DD-PBE0 on HSE06 geometries run on zinc-blende GaAs (space group F-43m), Na on Ga's site, charge -1, spin 1/2, about C3v symmetry, nucleus: As with 4 Ga at 2.45 to 2.46 Å, 3.59 Å from the atom with the most spin, mean of 3 alike (remark: the isotropic part lacks core polarization) finished: isotropic hyperfine coupling to arsenic-75 = 23.8 MHz, axial hyperfine interaction parameter b for ⁷⁵As (where A∥ = a + 2b) = 18.7 MHz
PBE0-D3(BJ)/SMD//B3LYP-D4 with 12 explicit outer waters run on aqueous half-reaction [VOF(H2O)4]⁺ + e⁻ ⇌ [VF(OH)2(H2O)3] (remark: the method's mean absolute error on like measurements is 0.19 V) finished: standard reduction potential on the SHE scale = 0.27 V